Simulation summary

O interstitial near the amorphous HfO2/amorphous InGa3Zn2O8 interface, depth 1.1 Å in amorphous InGa3Zn2O8 measured from interface 1, bonds to 1 Hf and 1 O in the +2 charge state and to 1 Ga, 1 Hf and 1 In in the -2 state by HSE06 (remark: one site in one model; includes a wider rearrangement of the stack; not converged with the cell's size; this method missed its lab check; includes rebonding) → mass-weighted displacement ΔQ between charge states 0 and -2 35.9 amu^½ Å